First-principles data

gaseous tris(methylcyclopentadienyl)scandium (Sc(MeCp)3), Sc atom (bonded to 15 C), single molecule in vacuum by r²SCAN on r²SCAN+rVV10 geometries -> ground-state Bader charge of Sc 1.77 e, Bader charge of Sc with the core hole (hole charge included) 1.60 e
cubic Sc2O3 (space group Ia-3), N on O's site next to a vacancy of O, charge -1 by DFT (r2SCAN) (remark: leaves out electrons in basins with no nucleus) -> Bader charge of one Sc atom 3.0 Å from the defect center (lower value of the 2 types at that distance) 1.76 e, partial charge q from Bader analysis of one Sc atom 3.0 Å away from the defect center, the higher in signed value of 2 types there 2.02 e, net Bader charge of one oxygen atom located 3.0 Å from the centre of the defect -1.38 e, net Bader charge of one oxygen atom located 3.1 Å from the centre of the defect -1.40 e, net Bader charge of one scandium atom located 3.2 Å from the centre of the defect 1.84 e, net Bader charge of one oxygen atom located 3.3 Å from the centre of the defect -1.41 e
one Sc atom on free-standing pristine monolayer 1H-MoSe2, where it lands by r²SCAN+rVV10 -> Bader partial charge of scandium 1.07 e, Sc magnetic moment (Hirshfeld) 1.43 μ_B, M_tot 3 μ_B, r_min(Sc–Se) 2.63 Å, r_min(Sc–Mo) 3.43 Å
hexagonal Ru (ruthenium metal) (space group #194), scandium on a ruthenium site at a coherent twin boundary (CTB) on (10-11) by DFT (r2SCAN) -> Bader charge of Sc on the tighter site in the fault plane 1.46 e, Sc nearest-neighbor distance, tighter site in the fault plane 2.586 Å, Bader charge on Sc in the bulk-like region far from the fault 1.50 e, nearest-neighbor distance of Sc far from the fault 2.702 Å, defect relaxation volume away from the fault, in the bulk-like region 5.0 Å3
lone Sc atom on a substrate-free pristine 1H-TaS2 single layer, at the site where it adsorbs by rev-vdW-DF2 -> Bader partial charge of scandium 1.58 e, Sc magnetic moment (Hirshfeld) 0.00 μ_B, M_tot 0 μ_B, r_min(Sc–S) 2.33 Å, r_min(Sc–Ta) 3.27 Å
GaN (space group P63mc), Sc on Ga's site at the extrinsic stacking fault on (0001), charge 0 by DFT (r2SCAN) -> QTAIM charge of Sc in the site adjacent to the fault plane 1.89 e, shortest interatomic distance from Sc at the site adjacent to the fault plane (closest site) 2.054 Å, Bader charge on Sc in the bulk-like region far from the fault 1.90 e, nearest-neighbor distance of Sc far from the fault 2.056 Å, defect relaxation volume away from the fault, in the bulk-like region 5.7 Å3
Sc single atom on divacancy-defective freestanding h-BN monolayer, at the site where it adsorbs by r²SCAN+rVV10 -> Bader partial charge of scandium 1.71 e, Sc magnetic moment (Hirshfeld) 0.34 μ_B, M_tot 1 μ_B, r_min(Sc–N) 1.96 Å, r_min(Sc–B) 2.47 Å
Sc_i in amorphous SiO2, total cell charge +2, mean over cells of the lowest-energy site by DFT (r2SCAN) (remark: a learned potential made the glass) -> Bader partial charge of scandium 1.79 e, M_tot 1 μ_B
Si (space group Fd-3m), Sc on Si's site at the intrinsic stacking fault on (111), charge -1 by r²SCAN (VASP) -> QTAIM charge of Sc in the site adjacent to the fault plane 1.5 e, minimum Sc–Si separation for the site nearest the fault plane 2.604 Å, off-center displacement of Sc at the site closest to the fault plane 0.06 Å, Bader charge on Sc in the bulk-like region far from the fault 1.5 e, d_min(Sc–Si) far from the fault 2.593 Å, off-center displacement of Sc far from the fault 0.02 Å
Sc_i in amorphous InGaZnO4, total charge +3, sample mean over the set of cells by DFT (r2SCAN) (remark: a learned potential made the glass) -> Bader charge on the scandium (Sc) atom before migration 2.12 e, initial-state total magnetic moment for migration 0 μ_B, closest-atom distance from Sc at the starting site for migration 2.02 Å, elastic strain energy of the glass network at the start of migration 5.41 eV
Sc_i in amorphous Al2O3, total charge +3, sample mean over the set of cells by DFT (r2SCAN) (remark: a learned potential made the glass) -> atoms-in-molecules charge of Sc at the migration TS 2.06 e, M_tot at the migration TS 0 μ_B, distance between Sc and the closest neighboring atom in the activated state of migration 1.94 Å, E_strain(TS) of the amorphous host, migration 7.33 eV
Ta (space group Im-3m), Sc on Ta's site at the coherent twin boundary on (112), after sliding sideways from the ideal structure by DFT (r2SCAN) -> QTAIM charge of Sc in the site adjacent to the fault plane 1.35 e, shortest interatomic distance from Sc at the site adjacent to the fault plane (closest site) 2.879 Å, Bader charge on Sc in the bulk-like region far from the fault 1.35 e, nearest-neighbor distance of Sc far from the fault 2.928 Å, defect relaxation volume away from the fault, in the bulk-like region 3.6 Å3